Calculated properties

We ran AMSET in r2SCAN with spin-orbit coupling on Ag1 Al2 As1 Se2 (space group #119) (temperature: 300, carriers: holes, doping: 19) and found that its μ_h (AMSET, 300 K) is 32 cm²/(V s), its p-type Seebeck coefficient S (10¹⁹ cm⁻³, 300 K, AMSET) is 346 μV K⁻¹ and its (S²σ)_max for hole doping (AMSET, T = 300 K) is 13.9 μW/(cm K²).
When potassium titanium tungsten nitride (K2TiWN4) (space group #82) (temperature: 300, bands: hse06, carriers: holes, doping: 19) is calculated with AMSET (r2SCAN's bands fitted to HSE06's, with spin-orbit coupling), the μ_h (AMSET, 300 K) is 26 cm²/(V s), the AMSET hole mobility along the second-best axis at 300 K is 29 cm²/(V s), the relative contribution of polar optical phonons to hole scattering in the pure crystal at 300 K is 90 %, the hole POP scattering rate at 300 K (undoped crystal) is 60.9 per ps, the hole drift mobility μ computed using AMSET at a carrier density of 10¹⁹ cm⁻³ and 300 K is 25 cm²/(V s) and the electrical conductivity σ computed with AMSET for 10¹⁹ cm⁻³ hole doping at 300 K is 40 S/cm.